Simulation summary

Br diffusion along the Σ5 (310)[001] symmetric tilt grain boundary in fcc Rh / r²SCAN (remark: this method missed its lab check) / segregation energy, E_seg, with respect to the most stable bulk site in Rh (negative for attraction): -1.57 eV
bare Ni(111), ordered monolayer of the phosphonic acid C18H39O3P (R-PO(OH)2 → RPO3H* + ½ H2, R = octadecyl), 3.85 molecules per nm², 1 per cell / r²SCAN+rVV10 on rev-vdW-DF2 geometries (remark: not checked against measurements; uncertain by about 0.2 μB) / adsorption-induced change in the spin magnetic moment of the ferromagnetic slab: 0.2 μB per molecule
cubic SrTiO3 (Pm-3m) doped with Y on 6.25% of the Sr sites (1.0×10²¹ cm⁻³), neutral dopants on a regular lattice, r2SCAN cell of the dopant-free crystal, SOC off / LAK on r²SCAN geometries (remark: not checked against measurements; forms that distort the whole host were lower) / impurity scattering potential for electrons (rms matrix element times cell volume) at q = 0.80 Å⁻¹ and 0.09 eV from the conduction band edge: 5 eV Å³
HfZrO4 in Pc, Mg on Hf's site next to a vacancy of O, polar orthorhombic phase, Hf and Zr in alternate (001) planes, charge -1, spin 1/2, on the O site with 2 Hf and 1 Zr at a mean 2.11 Å, about C1 symmetry, nucleus: O with 1 Hf at 2.07 Å and 2 Zr at 2.07 to 2.17 Å, 4.21 Å from the atom with the most spin / HSE06 / site-projected net spin of p character (PAW sphere): 0.008 electrons
zinc-blende SiGe in F-43m, S on Si's site, an ordered alloy, charge +1, spin 1/2, about Td symmetry, nucleus: Ge with 4 Si at 2.40 to 2.41 Å, 3.83 Å from the atom with the most spin, mean of 12 alike / HSE06 / atomic spin population (Voronoi partitioning): 0.009 electrons / atomic s spin population ρs (PAW sphere): 0.002 electrons / site-projected net spin of p character (PAW sphere): 0.002 electrons / Nd↑ − Nd↓ in the atom's PAW sphere: 0.001 electrons
gaseous RuH2(PF3)4, name: dihydridotetrakis(trifluorophosphine)ruthenium / G0W0@ωB97X-D3(BJ)//ωB97X-D3(BJ) (remark: not checked against measurements) / ionization energy of occupied level 7, counted from the highest, degenerate levels grouped: 16.2 eV / ionization energy of occupied level 8, counted from the highest, degenerate levels grouped: 16.7 eV / ionization energy of occupied level 9, counted from the highest, degenerate levels grouped: 17.8 eV / ionization energy of occupied level 10, counted from the highest, degenerate levels grouped: 18.9 eV / ionization energy of occupied level 11, counted from the highest, degenerate levels grouped: 19.7 eV / ionization energy of occupied level 12, counted from the highest, degenerate levels grouped: 19.8 eV
hydrogen-free silicon oxycarbide glass with 9 atomic percent carbon (simulated as Si42C10O64), reaction Si-C + H2S → Si-SH + H-C of one molecule with one Si-C bond, scissile bond 2.05 Å, one site picked for a low-lying TS, Si reaction center bound to 2 O and 2 C, departing C bound to 4 Si at 100°, 101° and 113° from the scissile bond / r²SCAN+rVV10 (remark: barely checked against measurements; the glass is a bond-switching model; probably about 0.2 eV too low, to judge by coupled cluster on molecules) / TS energy (relative to the isolated molecule and bare glass): 1.52 eV / E_act with respect to the molecule's most favorable state next to the bond: 1.98 eV
gas-phase dissociative electron attachment e⁻ + Sc(NH2)(OEt)2 → Sc(NH2)(OEt) + OEt⁻ / B2GP-PLYP-D3(BJ)//ωB97X-D3(BJ) (remark: not checked against measurements) / minimum energy thermochemically required for the reaction at 0 K: 3.47 eV